Computed values

Calculations on interstitial O in cristobalite-type BAsO4 (I-4) with r2SCAN with HSE06 band edges yield a (2+/3+) triple donor level above the valence band of 0.56 eV.
With r2SCAN meta-GGA, we obtain for the 197Au Mössbauer spectrum of Pd3AuSn2 (P-3m1) a ΔEQ(Au) of -0.85 mm/s, an electric field gradient (EFG) Vzz at gold nuclei of -7.97 ×10²¹ V/m² and an electric field gradient asymmetry η at the gold nucleus of 0.00.
With r2SCAN meta-GGA, we obtain for GaIrS (Pmn2₁) an Ir NQCC (absolute value) of 613 MHz and a highest NQR transition frequency for Ir of 324 MHz.
With r2SCAN with HSE06 band edges, we obtain for substitutional Nb on the Hf site in α-NaFeO2-type SrHfN₂ (in the growth that favours it most) (remark: further charges may be stable) a formation energy (charge +1, Fermi level at VBM) of -0.77 eV and a formation energy (charge 0, Fermi level at VBM) of 0.42 eV.
Calculations on CsHg₂MnBr₈ (P1̄) with r2SCAN+U+rVV10 yield a Hg NQCC (absolute value) of 253 MHz, a highest NQR transition frequency for Hg of 133 MHz, an electric field gradient (EFG) Vzz at manganese nuclei of 0.56 ×10²¹ V/m², an electric field gradient asymmetry η at the manganese nucleus of 0.89 and a Mn NQCC (absolute value) of 4.48 MHz.
With r2SCAN meta-GGA, we obtain for La₄Al₆O₁₅ (C2/c) a valence-band Fröhlich constant of 13.7.
Calculations on the Mössbauer signal from 197Au nuclei in Ba₆Ag₃Au (P2₁/m) with r2SCAN meta-GGA yield a ΔEQ(Au) of -1.40 mm/s, an electric field gradient (EFG) Vzz at gold nuclei of -13.2 ×10²¹ V/m² and an electric field gradient asymmetry η at the gold nucleus of 0.16.
Calculations on Tl₂VCl₆ (I4/mmm) with HSE06 hybrid DFT yield a maximum absolute site-projected moment within V spheres of 0.95 μ_B.
Calculations on BaCdSbF (P4/nmm) with HSE06+SOC yield a 300 K thermoelectric power (TEP) without doping of -364 μV K⁻¹.
With HSE06 hybrid DFT, we obtain for Tl₂Hg₂NiCl₈ (C2/m) a calculated smallest valence-to-conduction band separation at the same k-point of 3.38 eV and a calculated band gap with SOC of 3.35 eV.
Calculations on Y₂Ni₂O₇ (Fd3̄m) with GW (G0W0@r2SCAN) yield a calculated smallest valence-to-conduction band separation at the same k-point of 1.48 eV, a calculated band gap with SOC of 1.34 eV and a calculated lowest direct energy gap with spin–orbit effects of 1.46 eV.
Calculations on TlNi2S2 (I4/mmm) with r2SCAN+SOC yield a MAE/V of 2.34 MJ/m³ and a magnetocrystalline anisotropy energy of 0.67 meV per magnetic atom.